Computed values

step in which adsorbed CH2C(O)CCHCHC and adsorbed O react to give adsorbed CHC(O)CCHCHC and adsorbed OH on Pt(111)
functional: harmonic transition-state theory on optB88-vdW//rev-vdW-DF2
remark: the same calculation in rev-vdW-DF2 missed its lab check on barriers
base-10 logarithm of the per-site forward rate constant in s⁻¹ at 200 °C and unit coverages: 1.6
base-10 logarithm of the per-site forward rate constant in s⁻¹ at 300 °C and unit coverages: 3.6
base-10 logarithm of the per-site forward rate constant in s⁻¹ at 400 °C and unit coverages: 5.0
log10 of the backward rate constant in site⁻¹ s⁻¹ at 300 °C and unit coverages: 2.6

surface reaction CH3CH(CH3)OH(ad) → CH3C(CH3)OH(ad) + H(ad) on ethylbenzene-modified Ru(0001) (1.3 molecules nm⁻²), 1.59 nm² cell, PhEt: ethylbenzene
functional: harmonic transition-state theory on optB88-vdW//rev-vdW-DF2
remark: the same calculation in rev-vdW-DF2 missed its lab check on clean surfaces' barriers; may be too fast, as any rise to the separated fragments isn't counted
log10(k_f/s⁻¹) at 200 °C: 4.5
log10(k_f/s⁻¹) at 300 °C: 5.8
log10(k_f/s⁻¹) at 400 °C: 6.8

W(110) (clean surface), C atom (bonded to 3 H and C; 4.2 Å above the adsorbate-free surface's top heavy atom) of intact adsorbed ZnEt2, coverage 0.88 per nm²
functional: RPBE ΔSCF on r2SCAN+rVV10 geometries
remark: its lab check passed, but had no case like this; at best metastable, as a reacted form is lower; a charge-transfer final state, so the main line may lie higher
C 1s core-level binding energy (CLBE, Fermi-level reference, aligned to one measured peak): 284.38 eV

h-BN in P63/mmc, C on B's site next to C on N's site, at the measured lattice, charge 0, C2v symmetry, atom: one of the defect's two C, with 1 C and 2 N as neighbours
functional: r2SCAN
largest principal self-force constant with all other atoms frozen: 69.4 eV/Å²
self-force constant along the middle principal axis with the rest of the lattice frozen: 52.8 eV/Å²
smallest eigenvalue of the on-site force-constant matrix with all other atoms held fixed: 19.1 eV/Å²

α-cristobalite SiO2(101) with 4.9 single silanols per nm², surface O atom (bonded to Si, and to Sb of the adsorbate; 0.3 Å below the adsorbate-free surface's top heavy atom) beside the adsorbed product of the step O-Sb(OEt)2* + H2S → O-Sb(OEt)(SH)* + EtOH (earlier: Sb(OEt)3 binds at O-H and loses OEt as EtOH), coverage 0.61 per nm²
functional: r2SCAN on r2SCAN+rVV10 geometries
remark: the product may have lower forms; less sure, as electrons probably drifted into a level that the hole pulls down
final-state Bader charge of O, including the core-hole charge: -0.85 e

germanium, complex formed by a substitutional Sn dopant and a H interstitial, at the measured lattice, charge 0, spin 1/2, about C3v symmetry, nucleus: Ge with 4 Ge at 2.45 to 2.46 Å, 9.14 Å from the atom with the most spin, mean of 3 alike
functional: HSE06
remark: this charge is never the stable one; sensitive to the k-mesh
N↑ − N↓ in the atom's Voronoi cell: 0.007 electrons
integrated s spin density inside the atomic PAW sphere: 0.001 electrons
p-orbital spin population in the atom's PAW sphere: 0.004 electrons

OH-terminated m-HfO2(-111) (terminal OH: 2.3 nm⁻², bridging OH: 2.3 nm⁻²), Cl atom (bonded to Sn; one of 2 alike) of intact adsorbed SnCl4, coverage 0.76 per nm²
functional: PBEsol ΔSCF on r2SCAN+rVV10 geometries
remark: its lab check passed, but had no case like this; a bond of the surface opens
Cl 2p3/2 binding energy (referenced to the vacuum level of the adsorbate-free surface, calibrated to one measured line): 203.90 eV

stibnite Sb2S3 in Pnma, W on Sb's site, on the 4c site with 5 S neighbours at a mean 2.70 Å, in the growth that favours it most, with chemical potentials relative to the elements of -1.68 eV for W and 0 eV for Sb
functional: r2SCAN+rVV10 with HSE06 band edges
remark: not checked against measurements
E_f(q = +3, E_F = E_VBM): -0.41 eV
E_f(q = +2, E_F = E_VBM): 0.34 eV
E_f(q = +1, E_F = E_VBM): 1.36 eV
E_f(q = 0, E_F = E_VBM): 2.52 eV
E_f(q = -1, E_F = E_VBM): 4.09 eV
E_f(q = -2, E_F = E_VBM): 5.43 eV